BaLaRuIn2 in P4/mmm by r2SCAN meta-GGA -> mean atomic volume 30.2 A^3/atom
C$_{14}$H$_{16}$N$_{6}$NiO$_{4}$S$_{2}$ in P$\bar{1}$, no. 2 by r2SCAN+rVV10 -> saturation magnetisation μ_0M_s 0.053 T
CsF$_{6}$PuSn in P1, no. 1 by r2SCAN meta-GGA -> magnetic moment per atom 0.56 μ_B/atom
ZrFe4Cu in F-43m by r2SCAN meta-GGA -> real part of the relative permittivity at 633 nm -4.7, imaginary part of the dielectric function at 633 nm 24
Ba$_{5}$InMg$_{4}$ in P4/mmm, no. 123 by r2SCAN meta-GGA -> single-crystal elastic constant C11 25.9 GPa, single-crystal elastic constant C12 14.2 GPa, single-crystal elastic constant C13 14.3 GPa, single-crystal elastic constant C33 24.4 GPa, single-crystal elastic constant C44 18.8 GPa, single-crystal elastic constant C66 18.5 GPa
C$_{7}$H$_{5}$CdN$_{3}$S$_{2}$ in P2$_{1}$/c, no. 14 by r2SCAN+rVV10 -> single-crystal elastic constant C46 1.0 GPa
BeCl$_{4}$Sn in Pmn2$_{1}$, no. 31 by r2SCAN+rVV10 -> electron effective mass m* 0.96 m_0
AgBr$_{2}$ClLi$_{2}$ in Cmc2$_{1}$, no. 36 by r2SCAN+rVV10 shifted to the HSE06 gap -> threshold energy for direct absorption of 1 per micrometer 4.64 eV, calculated optical absorption onset relative to E$_{g}$ 0.04 eV, threshold energy for direct absorption of 10 per micrometer 5.67 eV, absorption coefficient at 589 nm from direct transitions 0.00 per μm, ideal solar cell efficiency for a 0.5 μm thick absorber with direct absorption only 0.0 %